## amorphous HfO2 surface bearing 6.7 OH groups per nm², reaction Hthd → thd* + H* (by O-H scission; Hthd = 2,2,6,6-tetramethyl-3,5-heptanedione (enol)), 2.39 nm² cell
r²SCAN+rVV10 results
remark: an unconfirmed saddle; one patch of a glass that a learned potential made; other bonds change too
dTS(H–O) of the bond formed in the reaction: 1.31 Å
dTS(O–Hf) of the bond formed in the reaction: 2.21 Å
dTS(O–H) of the bond cleaved in the reaction: 1.13 Å
TS imaginary frequency (lower bound): 106 cm⁻¹

## disordered RuO2 layer on Ru(0001), with 3.8 OH per nm² (a model of ruthenium's native oxide), reaction OH* + BuSH → SBu* + H2O (BuSH = butanethiol), 1.57 nm² cell
r²SCAN+rVV10 results
remark: one patch of a glass that a learned potential made
dTS(H–O) of the bond formed in the reaction: 1.47 Å
dTS(Ru–S) of the bond formed in the reaction: 2.61 Å
dTS(S–H) of the bond cleaved in the reaction: 1.46 Å
dTS(Ru–O) of the bond cleaved in the reaction: 1.98 Å
TS imaginary frequency (lower bound): 236 cm⁻¹
ZPE correction to the transition-state energy, relative to the separated reactants: 0.02 eV

## amorphous SiO2 surface bearing 4.1 OH groups per nm², reaction triazole → C2H2N3* + H* (by N-H scission, opening one of the surface's Si-O bonds; triazole = 1,2,4-triazole), 1.45 nm² cell
r²SCAN+rVV10 results
remark: one patch of a glass that a learned potential made; the slab has a lower form
dTS(H–O) of the bond formed in the reaction: 1.01 Å
dTS(N–Si) of the bond formed in the reaction: 1.83 Å
dTS(N–H) of the bond cleaved in the reaction: 1.60 Å
dTS(O–Si) of the bond cleaved in the reaction: 2.48 Å
TS imaginary frequency (lower bound): 102 cm⁻¹

## Si(100)-(2×1) with H-Si-Si-H surface dimers, reaction Si-H* + SiMe3(OMe) → Si-SiMe3* + MeOH (ligand exchange on a hydrogen-ended surface), 1.18 nm² cell
r²SCAN+rVV10 results
transition-state interatomic distance of the H–O bond made in the reaction: 0.99 Å
R(Si-Si) in the transition-state geometry, new bond: 2.83 Å
d(Si–H) at the TS (bond cleaved): 2.29 Å
d(Si–O) at the TS (bond cleaved): 1.93 Å
lower bound on ν_imag at the transition state: 99 cm⁻¹

## amorphous Al2O3 surface bearing 7.2 OH groups per nm², reaction PH2(tBu) → C4H10P* + H* (by P-H scission, with the H going to the surface's O; PH2(tBu) = (tert-butyl)phosphine), 1.11 nm² cell
r²SCAN+rVV10 results
remark: one patch of a glass that a learned potential made; the slab has a lower form
dTS(H–O) of the bond formed in the reaction: 1.16 Å
dTS(P–Al) of the bond formed in the reaction: 2.42 Å
dTS(P–H) of the bond cleaved in the reaction: 1.80 Å
TS imaginary frequency (lower bound): 537 cm⁻¹

## hydroxylated ZrO2 (monoclinic) (001), 7.5 bridging OH/nm^2, reaction O-H* + Ti(OiPr)4 → O-Ti(OiPr)3* + iPrOH (first ligand exchange), 1.07 nm² cell
r²SCAN+rVV10 results
remark: crowded by its periodic images
transition-state interatomic distance of the H–O bond made in the reaction: 1.15 Å
transition-state interatomic distance of the Ti–O bond made in the reaction: 2.23 Å
d(O–H) at the TS (bond cleaved): 1.25 Å
d(Ti–O) at the TS (bond cleaved): 2.01 Å
lower bound on ν_imag at the transition state: 210 cm⁻¹

## amorphous TiO2 surface bearing 4.1 OH groups per nm², reaction O-H* + MoO2(acac)2 → O-MoO(OH)(acac)2* (MoO2(acac)2 = bis(acetylacetonato)dioxomolybdenum), 1.46 nm² cell
r²SCAN+rVV10 results
remark: one patch of a glass that a learned potential made
dTS(H–O) of the bond formed in the reaction: 1.21 Å
dTS(Mo–O) of the bond formed in the reaction: 2.20 Å
dTS(O–H) of the bond cleaved in the reaction: 1.20 Å
TS imaginary frequency (lower bound): 1271 cm⁻¹

## amorphous Ta2O5 surface bearing 4.7 OH groups per nm², reaction C4H12NOSi* + H2 → C4H13NOSi + H* at a full inhibitor layer of bis(dimethylamino)dimethylsilane (bound by SiMe2(NMe2)2 + H* → SiC4H12N* + C2H7N; 3.1 per nm²), 1.27 nm² cell
r²SCAN+rVV10 results
remark: an unconfirmed saddle; one patch of a glass that a learned potential made; the slab has a lower form
dTS(H–O) of the bond formed in the reaction: 0.98 Å
dTS(H–Ta) of the bond formed in the reaction: 2.40 Å
interatomic H–H distance at the TS for a bond that breaks: 1.44 Å
O-Ta interatomic distance at the TS geometry (shorter of two bonds broken in the reaction): 2.33 Å
oxygen–tantalum distance in the transition state for the longer of the two such bonds broken in the reaction: 3.49 Å
TS imaginary frequency (lower bound): 156 cm⁻¹